First-principles data

Q: What does ωB97M-V with measured sublimation enthalpies give for the reaction Ni(tmeda)Cl2(g) + H2O2(g) → Ni(s) + tmeda(g) + O2(g) + 2 HCl(g) (tmeda: tetramethylethylenediamine) (remark: this method missed its lab check)?
A: The ΔH_298K for the reaction is 2.53 eV.

Q: What does ωB97M-V with measured sublimation enthalpies give for the reaction WCl$_6$(g) + 3/2 Si$_2$H$_6$(g) → W(s) + 3 SiCl$_2$(g) + 9/2 H$_2$(g) (remark: this method missed its lab check)?
A: The ΔH_298K for the reaction is -1.24 eV.

Task: estimate the CCSD(T) with measured sublimation enthalpies and rev-vdW-DF2's formation energy of the solid result for the reaction MoCl5(g) + 3/2 Si3H8(g) → MoSi2(s) + 5/2 SiCl2(g) + 6 H2(g).
Answer: ΔH_298K for the reaction -3.44 eV

Task: estimate the ωB97M(2) with measured sublimation enthalpies and rev-vdW-DF2's formation energy of the solid result for the reaction Co(Me-amd)2(g) + 2 SiH4(g) → CoSi2(s) + C2H4(g) + C2H2(g) + 4 HCN(g) + 8 H2(g) (Me-amd: N,N'-dimethylacetamidinate) (remark: the same calculation in ωB97M-V missed its lab check).
Answer: ΔH_298K for the reaction 5.46 eV